Q: What does RPBE//rev-vdW-DF2 give for NiCl adsorbed on Al/Ni-terminated NiAl(110) precovered with 3.2 CH3CH(CH2)CH3 per nm² (0.94 nm² cell) (remark: the same calculation in rev-vdW-DF2 missed its lab check on clean surfaces)?
A: The formation energy (against Ni(s), HCl(g) and H2(g)) is -0.13 eV and the change in adsorption energy from the clean surface (positive if weaker) is 0.09 eV.

Q: What does HISS give for interstitial F in amorphous Ga-Zn-O with an Ga/Zn atomic ratio of 1/2 (at a site where it rests at charge -1 as a fluoride ion, with F bonded to Zn at 2.06 Å, Zn at 2.12 Å, Zn at 2.12 Å, Fermi level at the conduction band minimum, against ½F2) (remark: a learned potential made the glass; not checked against measurements; one site in one model)?
A: The formation energy (charge -1) is -4.31 eV.

Q: What does hybrid DFT (HSE06) give for a Si vacancy near the interface of Al2O3 on 4H-SiC(0001) (0.8 Å into the 4H-SiC from interface 1, the Si face, (0001), of 4H-SiC against Al2O3, at a site bonded to 3 C + 1 O, Fermi level at the VBM of 4H-SiC, against Si) (remark: one site in one model; the defect moves or rebonds away from this site; not converged with the cell's size; not checked against measurements)?
A: The formation energy (charge -3) is 12.30 eV and the formation energy (charge -4) is 13.67 eV.

Q: What does DFT (r2SCAN) give for a Ga-site vacancy close to the Al<sub>2</sub>SiO<sub>5</sub>/GaN(0001) interface (6.1 Å into the GaN from interface 1, the Ga face, (0001), of GaN against Al2SiO5, at a site bonded to 4 N, Fermi level at the VBM of GaN, against α-Ga) (remark: one site in one model; the defect moves or rebonds away from this site; not converged with the cell's size; not checked against measurements)?
A: The formation energy (charge +3) is 6.29 eV.

Task: estimate the hybrid DFT (HSE06) result for Ga on Al's site near the interface of Al2O3 on GaN(0001) (4.9 Å into the amorphous Al2O3 from interface 2, the N face, (000-1), of GaN against Al2O3, at a site bonded to 5 O, Fermi level at the VBM of GaN, against α-Ga and fcc Al) (remark: one site in one model; a hybrid's energy for a metal is a doubtful reference; not checked against measurements).
Answer: formation energy (charge 0) 3.03 eV

Task: estimate the RPBE//rev-vdW-DF2 result for CHCCCO adsorbed on Ir(100) (remark: the same calculation in rev-vdW-DF2 missed its lab check).
Answer: formation energy (against CH4(g), H2O(g) and H2(g)) 6.32 eV

Q: What does RPBE//rev-vdW-DF2 give for NiHCl adsorbed on the Al-terminated Ni<sub>2</sub>Al<sub>3</sub>(10-11) surface (remark: the same calculation in rev-vdW-DF2 missed its lab check)?
A: The formation energy (against Ni(s) and HCl(g)) is -2.36 eV.

Q: What does DFT (r2SCAN) give for N substituting for O near the a-HfO<sub>2</sub>/a-InGa<sub>3</sub>Zn<sub>2</sub>O<sub>8</sub> interface (0.6 Å into the amorphous InGa3Zn2O8 from interface 1, at a site bonded to 1 Ga + 1 Hf + 1 Zn, Fermi level at the VBM of amorphous InGa3Zn2O8, against N2 molecules and O2 molecules) (remark: one site in one model; includes a wider rearrangement of the stack; not converged with the cell's size; an unsure charge correction; not checked against measurements)?
A: The formation energy (charge +5) is -2.64 eV.

Task: estimate the rev-vdW-DF2 result for Mo(CH3NCH2)(N(CH3)2) adsorbed on Si-terminated Mo3Si(110) precovered with 14.8 Si per nm² (1.35 nm² cell) (remark: this method missed its lab check on clean surfaces; the surface itself rearranges; the layer has a lower arrangement that the search missed).
Answer: formation energy (against Mo(s), CH4(g), NH3(g) and H2(g)) 3.05 eV and change in adsorption energy from the clean surface (positive if weaker) 0.46 eV

Task: estimate the optB88-vdW//rev-vdW-DF2 result for SiH<sub>3</sub>SiH<sub>2</sub> adsorbed on the mixed cobalt/silicon-terminated (100) face of CoSi already covered with 8.5 chlorine atoms per square nanometer (1.17 nm² cell) (remark: the same calculation in rev-vdW-DF2 missed its lab check on clean surfaces; the surface itself rearranges; the layer rearranges into a higher form than its reference, and a lower one may exist).
Answer: formation energy (against SiH4(g) and H2(g)) 0.99 eV and change in adsorption energy from the clean surface (positive if weaker) 3.11 eV

Q: What does HISS give for an N vacancy near the interface of Si<sub>3</sub>N<sub>4</sub> deposited on the polar faces of GaN (3.7 Å into the amorphous Si3N4 from interface 2, the N face, (000-1), of GaN against Si3N4, at a site bonded to 3 Si, Fermi level at the VBM of GaN, against N2 molecules) (remark: one site in one model; includes a wider rearrangement of the stack; the carrier is trapped on other atoms nearby; not converged with the cell's size; not checked against measurements)?
A: The formation energy (charge 0) is 1.30 eV.

Task: estimate the HISS result for W substituting for In near the a-HfO<sub>2</sub>/a-In<sub>3</sub>GaZn<sub>2</sub>O<sub>8</sub> interface (0.7 Å into the amorphous In3GaZn2O8 from interface 2, at a site bonded to 6 O, Fermi level at the VBM of amorphous In3GaZn2O8, against bcc W and tetragonal In) (remark: one site in one model; includes a wider rearrangement of the stack; not converged with the cell's size; a hybrid's energy for a metal is a doubtful reference; not checked against measurements).
Answer: formation energy (charge +3) -10.38 eV

Q: What does optB88-vdW//rev-vdW-DF2 give for TaBr on Al-terminated Al<sub>3</sub>Ta(110) with 17.9 Ta atoms per nm² preadsorbed (1.4 nm² cell) (remark: the same calculation in rev-vdW-DF2 missed its lab check on clean surfaces)?
A: The formation energy (against Ta(s), HBr(g) and H2(g)) is -2.56 eV and the change in adsorption energy from the clean surface (positive if weaker) is -2.19 eV.

Q: What does HISS give for H interstitial (H_i) near the interface, o-HfO<sub>2</sub>(100) on a-SiO<sub>2</sub> (1.5 Å into the amorphous SiO2 from interface 2, bonded to 1 O at charge +1, bonded to 1 Hf + 1 Si at charge -1, Fermi level at the VBM of orthorhombic HfO2, against H2 molecules) (remark: one site in one model; its depth differs with its charge; not checked against measurements)?
A: The formation energy (charge -1) is 5.32 eV.

Task: estimate the RPBE//rev-vdW-DF2 result for atomic H adsorbed on Ru/Si-terminated CsCl-type RuSi(110) precovered with 3.1 Cl per nm² (0.97 nm² cell) (remark: the same calculation in rev-vdW-DF2 missed its lab check on clean surfaces).
Answer: formation energy (against H2(g)) -0.13 eV and change in adsorption energy from the clean surface (positive if weaker) -0.04 eV

Q: What does HISS give for Hf on Si's site near the interface of Hf0.5Zr0.5O2/SiO2 on Si(001) (0.1 Å into the amorphous Hf0.5Zr0.5O2 from interface 2, the first interface of SiO2 with Hf0.5Zr0.5O2, at a site bonded to 4 O, Fermi level at the VBM of Si, against hcp Hf and Si) (remark: one site in one model; not converged with the cell's size; a hybrid's energy for a metal is a doubtful reference; not checked against measurements)?
A: The formation energy (charge 0) is -1.86 eV and the formation energy (charge -1) is 0.72 eV.

Task: estimate the DFT (r2SCAN) result for a substitutional nitrogen impurity (N_O) in an amorphous oxide of Ga and Zn in the atomic ratio 5:1 (at an O site originally bonded to Ga at 1.84 Å, Ga at 1.86 Å, Ga at 2.01 Å, Fermi level at the conduction band minimum, against ½N2 and ½O2) (remark: a learned potential made the glass; not checked against measurements, and a related check on crystals missed; a single hole may be bound too weakly; one site in one model; may include the glass's own relaxation).
Answer: formation energy (charge 0) 4.50 eV

Task: estimate the hybrid DFT (HSE06) result for a silicon vacancy near the interface of pseudomorphic silicon on Si<sub>0.75</sub>Ge<sub>0.25</sub>(001) (7.6 Å into the Si0.75Ge0.25 from interface 1, at a site bonded to 1 Ge + 3 Si, Fermi level at the VBM of Si0.75Ge0.25, against Si) (remark: one site in one model; not checked against measurements).
Answer: formation energy (charge +2) 4.06 eV, formation energy (charge +1) 3.94 eV, formation energy (charge -1) 4.52 eV and formation energy (charge -2) 5.32 eV

Q: What does hybrid DFT (HSE06) give for interstitial oxygen near the interface between amorphous Al<sub>2</sub>O<sub>3</sub> and the underlying amorphous In<sub>3</sub>GaZn<sub>2</sub>O<sub>8</sub> (2.3 Å into the amorphous Al2O3 from interface 1, bonded to 2 O at charge +2, bonded to 1 Al + 1 In + 1 Zn at charge -2, Fermi level at the VBM of amorphous In3GaZn2O8, against O2 molecules) (remark: one site in one model; the defect moves or rebonds away from this site; not checked against measurements)?
A: The formation energy (charge 0) is 1.49 eV.

Task: estimate the r²SCAN+rVV10//rev-vdW-DF2 result for atomic C adsorbed on Ru(0001) precovered with 3.9 C per nm² (1.02 nm² cell) (remark: the same calculation in rev-vdW-DF2 missed its lab check on clean surfaces; the layer rearranges into a higher form than its reference, and a lower one may exist; the search may have missed a lower arrangement of the layer).
Answer: formation energy (against CH4(g) and H2(g)) 2.08 eV and change in adsorption energy from the clean surface (positive if weaker) 0.94 eV

Q: What does r²SCAN+rVV10//rev-vdW-DF2 give for cyclo[CH2CH2CH2CHCHCH] adsorbed on Pt(111) (remark: the same calculation in rev-vdW-DF2 missed its lab check)?
A: The formation energy (against CH4(g) and H2(g)) is 4.17 eV.

Task: estimate the hybrid DFT (HSE06) result for a Ga vacancy near the interface of SiO<sub>2</sub> on polar Al<sub>0.25</sub>Ga<sub>0.75</sub>N (1.2 Å into the Al0.25Ga0.75N from interface 2, the N face, (000-1), of Al0.25Ga0.75N against SiO2, at a site bonded to 4 N, Fermi level at the VBM of Al0.25Ga0.75N, against α-Ga) (remark: one site in one model; the defect moves or rebonds away from this site; not converged with the cell's size; an unsure charge correction; a hybrid's energy for a metal is a doubtful reference; not checked against measurements).
Answer: formation energy (charge -3) 12.17 eV

Q: What does DFT (r2SCAN) give for interstitial Cl in amorphous In-Ga-Zn oxide (In:Ga:Zn = 2:3:1) (mean over sites, Fermi level at the conduction band minimum, against ½Cl2) (remark: a learned potential made the glass; not checked against measurements)?
A: The formation energy (charge -1) is -0.83 eV.

Task: estimate the hybrid DFT (HSE06) result for arsenic vacancy (V_As) in the vicinity of the HfO<sub>2</sub>/GaAs(110) interface (0.9 Å into the GaAs from interface 1, the upper (110) face of GaAs against HfO2, at a site bonded to 3 Ga + 1 Hf, Fermi level at the VBM of GaAs, against grey As) (remark: one site in one model; not checked against measurements).
Answer: formation energy (charge +3) 1.98 eV and formation energy (charge +2) 2.27 eV